With r2SCAN+U, we obtain for double perovskite Lu₂CoMnO₆ a volume per atom of 10.7 Å^3/atom.
Calculations on KAu₂SbP₂ in #15 with r2SCAN+rVV10 yield a shear modulus G of 18 GPa and a Young's modulus of 48 GPa.